Calculated properties

crystal & system & theory & remark & classical capture barrier from the configuration-coordinate curves (electron capture at charge 0) [eV] & Marcus capture barrier (electron capture at charge 0) [eV] \\
\hline
monoclinic HfO$_{2}$ & substitutional Mo on the Hf site (Mo$_\text{Hf}$), spin-polarized, total moment 2 μB at charge state 0 and 3 μB at charge state -1 & DD-r2SCAN & such barriers missed their lab check, and real ones can be far lower & 0.14 & 0.14 \\